{"formula": "Cl/Si(001)-(2×1), Cl-covered everywhere but the reaction site", "case": "reaction AsCl3(g) → AsCl2* + Cl* (dissociative adsorption) at the two atoms of one dimer (bare Si and bare Si), in-plane supercell area 2.36 nm²", "xc": "r2SCAN+rVV10", "remark": "not checked against measurements", "reaction energy (from the separated reactants to the product) [eV]": -2.82}
{"formula": "clean (0001) surface of ruthenium", "case": "reaction HfCp(NMe2)3 → C11H22HfN3* + H* (by C-H scission; HfCp(NMe2)3 = (cyclopentadienyl)tris(dimethylamido)hafnium), in-plane cell area 1.01 nm²", "xc": "rev-vdW-DF2//r2SCAN+rVV10", "remark": "r2SCAN+rVV10 missed its lab check on barriers; crowded by its periodic images", "activation barrier (from the adsorbed state) [eV]": 0.38, "transition-state energy (relative to the separated reactants) [eV]": -2.33}
{"formula": "BF2 adsorbed on Ir(211)", "xc": "rev-vdW-DF2", "remark": "this method missed its lab check", "formation energy (against HF(g), BH3(g) and H2(g)) [eV]": -3.95}
{"formula": "o-hafnium(IV) oxide", "sg": "Pca2₁", "case": "Cuᵢ diffusion, path: the lowest for long-range travel along one line, charge +1", "xc": "DFT (PBEsol)", "remark": "not checked against measurements", "lowest principal value of the saddle's elastic dipole less the ground state's orientation average (positive if it expands the crystal) [eV]": -3.8, "middle principal value of the saddle's elastic dipole less the ground state's orientation average (positive if it expands the crystal) [eV]": 1.0, "highest principal value of the saddle's elastic dipole less the ground state's orientation average (positive if it expands the crystal) [eV]": 13.1}
{"formula": "gas-phase dissociative electron attachment e⁻ + TiCl4(OMe2) → TiCl3(OMe2)⁻ + Cl", "xc": "ωB97M-V//ωB97X-D3(BJ)", "remark": "not checked against measurements; far from the other functionals", "thermochemical threshold energy at 0 K [eV]": 1.27}
{"formula": "Au (gold)", "sg": "Fm3̄m", "case": "hop of a single V impurity into an adjacent Au vacancy, jump vector (0, 0.5, 0.5) in fractional coordinates, jump length 2.92 Å", "xc": "PBEsol + a wind-force scattering model", "remark": "the same calculation in r2SCAN missed its lab check; the functionals differ widely; not relaxed in its magnetic state", "electron-wind coefficient K, the wind's effective charge times the resistivity (negative if pushed along the electron flow) (current along the jump) [μΩ cm]": -421}
{"formula": "amorphous indium gallium zinc oxide with an atomic ratio of In:Ga:Zn = 4:2:3", "case": "O atom (neighbours Zn at 1.89 Å (which has 4 O), Zn at 1.96 Å (4 O), In at 2.05 Å (4 O), In at 2.62 Å (6 O); 1.84 Å from the defect) at an O vacancy (charge +2; the missing O was bonded to 2 In, 1 Ga and 1 Zn; nearest metals Zn at 2.0 Å, In at 2.2 Å, Ga at 2.3 Å, In at 2.6 Å and Zn at 3.1 Å)", "xc": "r2SCAN with half a core hole", "remark": "such values missed their lab check; a learned potential made the glass", "shift of the onset of the O K-edge absorption (relative to the same atom without the defect) [eV]": -0.40, "shift of the centroid of the O K-edge absorption (relative to the same atom without the defect) [eV]": -0.60}
{"formula": "amorphous InGaZnO4 of low density (5.24 g/cm³)", "case": "Ga atom (with a share of the trapped electrons; neighbours O at 1.88, 1.90 and 1.96 Å; nearest metal Zn at 2.51 Å; 1.62 Å from the defect) at an O vacancy (charge 0; the missing O was bonded to 2 In, 1 Ga and 1 Zn; nearest metals Ga at 1.6 Å, Zn at 1.7 Å, In at 2.5 Å, In at 3.2 Å and Ga at 3.8 Å)", "xc": "LAK on r2SCAN geometries", "remark": "such values missed their lab check; a learned potential made the glass", "quadrupole coupling C_Q of ⁷¹Ga [MHz]": -21.6, "field-gradient asymmetry η": 0.57}
{"formula": "hydroxylated α-cristobalite SiO₂(101) (4.9 OH/nm², single silanols)", "case": "etch step (*CH2)SiF2(CH3) + HF(g) → *CH3 + SiF3(CH3)(g) (HF breaking the last Si-C back bond), A_cell = 1.63 nm²", "xc": "HSE06-D3(BJ)//r2SCAN+rVV10", "remark": "not checked against measurements", "adsorption energy before reaction (negative if bound) [eV]": -0.60, "reaction energy (from the separated reactants to the separated products) [eV]": -1.02, "reaction energy (from the separated reactants to the adsorbed products, before desorption) [eV]": -1.41, "desorption energy of the gaseous product [eV]": 0.39}
{"formula": "ligand redistribution Ti(CH₃)Cl₃(g) + Si₂H₆(g) → TiHCl₃(g) + CH₃SiH₂SiH₃(g)", "xc": "ωB97X-D3(BJ)", "Ti-C distance (reacting bond in the first reactant) [Å]": 2.01, "Ti-C Mayer bond order (reacting bond in the first reactant)": 1.20, "Hirshfeld charge on the Ti in the first reactant [e]": 0.45, "Si-H distance (reacting bond in the second reactant) [Å]": 1.49, "Si-H Mayer bond order (reacting bond in the second reactant)": 0.95, "Hirshfeld charge on the Si at the reaction site in the second reactant [e]": 0.2}
{"formula": "one Na atom on free-standing monolayer 1H-MoS2 with one S vacancy in the upper face, at 2% biaxial tension", "case": "where it lands from below", "xc": "r2SCAN+rVV10", "Bader charge of Na [e]": 0.91, "Hirshfeld moment of Na [μB]": 0.00, "net spin moment [μB]": 1, "shortest Na-S distance [Å]": 2.74}
{"formula": "gas-phase reaction [Bi(OEt)3]2 → 2 Bi(OEt)3", "xc": "a collision-limit estimate on ωB97M(2)//PBE0-D3(BJ)", "remark": "not checked against measurements", "log10 of an upper bound on the high-pressure rate constant in s⁻¹ (200 °C)": 11.0, "log10 of an upper bound on the high-pressure rate constant in s⁻¹ (300 °C)": 12.7}
{"formula": "w-aluminium nitride", "case": "C_{N} center, ground-state configuration in each charge state", "xc": "hybrid DFT (HSE06)", "remark": "not checked against measurements", "transition level above valence band (+1/0) [eV]": 0.70, "pressure coefficient of the transition level's height above the valence band (+1/0) [meV/GPa]": -5, "pressure coefficient of the transition level's depth below the conduction band (+1/0) [meV/GPa]": 49}
{"formula": "Ga dangling bond (backed by three N) with Si in place of the Ga near the interface of Al2SiO5 on GaN(0001)", "case": "d = 0.8 Å into GaN, interface 1: Ga-polar GaN(0001)/Al₂SiO₅", "xc": "HISS", "remark": "one site in one model; shallow levels aren't counted", "stable charge with the Fermi level at the VBM of GaN [e]": 2, "stable charge with the Fermi level at the CBM of GaN [e]": 0.00}
{"formula": "amorphous indium gallium zinc oxide with an atomic ratio of In:Ga:Zn = 2:1:2", "case": "O atom (neighbours Zn at 1.99 Å (which has 4 O), In at 2.05 Å (4 O), In at 2.12 Å (5 O), Zn at 2.12 Å (4 O); 3.0 Å from the defect) at an O vacancy (charge 0; the missing O was bonded to 1 In, 1 Ga and 1 Zn; nearest metals Ga at 1.6 Å, Zn at 1.6 Å, In at 2.0 Å, In at 3.5 Å and Ga at 3.6 Å), broadening = 1 eV, energy calibrated to expt. ZnO peak", "xc": "r2SCAN with half a core hole", "remark": "not checked against measurements; a learned potential made the glass", "peak cross-section of the O K-edge absorption (1st of 3 peaks) [Mb]": 0.83, "peak cross-section of the O K-edge absorption (2nd of 3 peaks) [Mb]": 0.85, "peak cross-section of the O K-edge absorption (3rd of 3 peaks) [Mb]": 0.77}
{"formula": "decomposition of surface-bound Rh(CH₂CHCH₂)₃ to surface-bound Rh(CH₂CHCH₂)₂(CH₂CHCH) and hydrogen adatom on Rh(211)", "xc": "harmonic transition-state theory on rev-vdW-DF2", "remark": "this method missed its lab check on barriers; it probably has a faster way to split", "log10 of the forward rate constant in s⁻¹ (200 °C)": 8.8, "log10 of the forward rate constant in s⁻¹ (300 °C)": 9.5, "log10 of the forward rate constant in s⁻¹ (400 °C)": 10.0, "log10 of the backward rate constant in s⁻¹ (300 °C, per site at unit coverages)": 3.6, "log10 of the reaction probability per collision from the gas (300 °C)": 0.0}
{"formula": "NiAl (nickel monoaluminide)", "sg": "Pm3̄m", "case": "Fᵢ center, F incorporated from HF with loss of H₂, at its preferred site coordinated to 2 Al and 2 Ni", "xc": "r2SCAN+rVV10 on rescaled r2SCAN geometries", "remark": "not checked against measurements", "solution energy (without zero-point energy) [eV]": 2.89, "solution energy (with zero-point energy from r2SCAN) [eV]": 2.84}
{"formula": "clean (111) surface of copper", "case": "reaction [C5H7O2]* + Zr(NMe2)4 → NMe2* + [C5H7O2]Zr(NMe2)3* (Zr(NMe2)4 = tetrakis(dimethylamido)zirconium) at a full inhibitor layer of acetylacetone (enol) (bound by Hacac → C5H7O2* + ½ H2; 2.7 per nm²), surface cell area 1.48 nm², p = 10 Pa", "xc": "transition-state theory on r2SCAN+rVV10", "remark": "not checked against measurements; a product has no bond to the surface, and might desorb; from a constrained structure, not a true saddle; with estimated vibrations", "log10 of the reverse rate constant in s⁻¹ (250 °C)": -1.3}
{"formula": "amorphous In-Zn oxide (In:Zn = 1:3)", "case": "Zn atom (bonded to 4 O; 3.58 Å from the defect) at an O vacancy holding two H (charge 0; as two H on metals; the missing O was bonded to 1 In and 3 Zn; nearest metals Zn at 2.1 Å, Zn at 2.1 Å, Zn at 2.3 Å, In at 2.3 Å and Zn at 3.2 Å)", "xc": "HSE06 on r2SCAN geometries", "remark": "such values missed their lab check; a learned potential made the glass", "quadrupole coupling C_Q of ⁶⁷Zn [MHz]": 22.5}
{"formula": "bare TiN(100)", "case": "reaction MoF6 → MoF5* + F* at a full inhibitor layer of acetylacetone (enol) (bound by Hacac → C5H7O2* + ½ H2; 3.4 per nm²), 1.78 nm² cell", "xc": "r2SCAN+rVV10", "remark": "not checked against measurements; the top may be a constrained point on the way into the layer", "transition-state energy (relative to the separated reactants) [eV]": -0.79, "shift of the transition-state energy by the inhibitor (inhibited less uninhibited surface, each at its best site) [eV]": 3.77}
{"formula": "Ni(PF₃)₃* → Ni(PF₃)₂* + PF₃* reaction on nickel-terminated δ-Ni₂Si(100) (axes b < a < c)", "xc": "harmonic transition-state theory on optB88-vdW//rev-vdW-DF2", "remark": "the same calculation in rev-vdW-DF2 missed its lab check on barriers; a reactant or product has no intact minimum", "log10 of the backward rate constant in s⁻¹ (300 °C, per site at unit coverages)": 7.7}
{"formula": "a-Si₃N₄ with 4.3 NH₂/nm² and 4.3 NH/nm²", "case": "etch step (*N)2(*NH)Si(NH2) + HF(g) + HF(g) → (*N)(*NH)SiF(NH2) + *NH + HF(g) (HF breaking the Si-N back bond (to *N), with a second HF as the proton's relay), Si site with initial Si-N bond lengths of 1.71, 1.71, 1.81 and 1.85 Å, cleavage of the 1.81 Å bond, 1.16 nm² surface cell", "xc": "HSE06-D3(BJ)//r2SCAN+rVV10", "remark": "not checked against measurements; a better way to the gas may need less; its edge-sharing tetrahedra may be unusually reactive; one patch of a glass that a learned potential made; one site of one small amorphous model; the surface is metastable, as it has a lower form", "desorption energy of the gaseous product [eV]": 0.54}
{"formula": "bare, unpassivated NiSi(010) (space group No. 62, Pnma setting, b shortest)", "case": "Cl atom (bonded to Zr) of intact adsorbed ZrCl4, adsorbed at a surface density of 0.89 × 10¹⁴ per cm²", "xc": "PBEsol ΔSCF on r2SCAN+rVV10 geometries", "remark": "not checked against measurements; the thin slab distorts; the surface is metastable, as it has a lower form; a bond of the surface opens", "core-level Cl 2p3/2 binding-energy shift (relative to Cl bonded to Zr in gaseous ZrCl4, after adding the adsorbate-free surface's work function) [eV]": -3.03}
{"formula": "isolated slab with 5 metal-atom layers built from bulk P21/c Hf₀.₅Zr₀.₅O₂ in the (111) orientation", "case": "alternating Hf/Zr layers, coverage of 3 NH₃ per 49 Å² surface cell on each side", "xc": "r2SCAN on r2SCAN+rVV10 geometries", "remark": "not checked against measurements", "surface energy (mean of both faces, relative to the crystal and free NH3 at 0 K) [J/m2]": 0.46, "energy relative to the bulk monoclinic (P21/c) phase and free NH3 at 0 K [meV per cation]": 139.3, "energy change from the bare film (per NH3 taken up, negative if favorable) [eV]": -0.973}
{"formula": "amorphous InGaO_x (In/Ga = 1/2)", "case": "O atom (bonded to 1 In and 2 Ga; 3.94 Å from the defect) at an O vacancy holding one H (charge +1; as H on metal; the missing O was bonded to 4 Ga; nearest metals Ga at 1.8 Å, Ga at 2.0 Å, Ga at 2.2 Å, Ga at 2.2 Å and Ga at 3.3 Å)", "xc": "DFT (r2SCAN)", "remark": "such values missed their lab check; a learned potential made the glass", "quadrupole coupling C_Q of ¹⁷O [MHz]": 5.12, "field-gradient asymmetry η": 0.40}
{"formula": "loss of one H atom from adsorbed SiH₂Br to the surface, forming SiHBr* and H*, on Si-terminated MoSi₂(112) in the tetragonal phase", "xc": "harmonic transition-state theory on RPBE//rev-vdW-DF2", "log10 of the forward rate constant in s⁻¹ (200 °C)": 4.4, "log10 of the forward rate constant in s⁻¹ (300 °C)": 5.8, "log10 of the forward rate constant in s⁻¹ (400 °C)": 6.8, "log10 of the backward rate constant in s⁻¹ (300 °C, per site at unit coverages)": 4.1}
{"formula": "pristine platinum (111) surface", "case": "one impact of a neutral 6.8 eV Xe atom, incident at 30° from the normal, on a line that passes 0.53 Å from Pt at the top and 0.58 Å from Pt 2.3 Å below the top, slab at 0 K, depths below the host's highest atom, negative above it", "xc": "r2SCAN molecular dynamics", "remark": "one trajectory, not a mean", "gain in potential energy (at 364.2 fs) [eV]": 1.30}
{"formula": "gaseous TaCl3(NH2)", "case": "name: amidotrichlorotantalum", "xc": "ωB97X-D3(BJ)", "Hirshfeld charge on the Ta atom [e]": 0.58, "Hirshfeld charge on each Cl atom [e]": -0.18, "Hirshfeld charge on the amido ligand [e]": -0.06, "Hirshfeld spin population on the Ta atom": 0.79, "Hirshfeld spin population on each Cl atom": 0.05, "Hirshfeld spin population on the amido ligand": 0.05}
{"formula": "CuAl2", "sg": "I4/mcm", "case": "P migration by the interstitial mechanism", "xc": "DFT (r2SCAN)", "remark": "not checked against measurements", "migration barrier for diffusion in three dimensions (without zero-point energy) [eV]": 1.56, "migration barrier for diffusion in three dimensions (with zero-point energy) [eV]": 1.54}
{"formula": "amorphous indium gallium zinc oxide with an atomic ratio of In:Ga:Zn = 1:1:4", "case": "O atom (neighbours Ga at 1.88 Å (which has 5 O), Zn at 1.93 Å (4 O), In at 2.06 Å (5 O)), melt-quench model no. 1, without defects, 1 eV smearing, energy calibration from the experimental ZnO peak position", "xc": "r2SCAN with half a core hole", "remark": "such values missed their lab check; a learned potential made the glass", "onset of the O K-edge absorption (where the cross-section reaches 0.25 Mb) [eV]": 531.48, "centroid of the O K-edge absorption (over 528 to 548 eV) [eV]": 539.08, "peak energy of the O K-edge absorption (1st of 5 peaks) [eV]": 533.7, "peak energy of the O K-edge absorption (2nd of 5 peaks) [eV]": 537.3, "peak energy of the O K-edge absorption (3rd of 5 peaks) [eV]": 540.6, "peak energy of the O K-edge absorption (4th of 5 peaks) [eV]": 542.9}
{"formula": "amorphous AlOF", "case": "ligand transfer F* + Sn(acac)2 → acac* + SnF(acac), which hands acac to a top Al atom (originally bonded to 4 F and 2 O), 1.39 nm² slab cell", "xc": "rev-vdW-DF2//r2SCAN+rVV10", "remark": "r2SCAN+rVV10 missed its lab check on barriers; a lower path may exist; one site of one small amorphous model; the product has a lower form; the saddle covers only part of the step; the saddle may be that of another motion; the starting site has a lower form", "overall barrier (largest rise from any state to a later one, desorption included) [eV]": 2.80}
{"formula": "HfO₂ (polar orthorhombic Pca2₁) doped with La on 18.8% of the cation sublattice and charge-balanced by vacancies on 4.69% of O sites", "case": "zero stress, one Hf₂₆La₆O₆₁ special quasirandom structure (SQS)", "xc": "r2SCAN+rVV10", "remark": "not checked against measurements; the polar phase is strongly distorted", "lattice constant a [Å]": 5.268, "lattice constant b [Å]": 5.168, "lattice constant c [Å]": 5.165}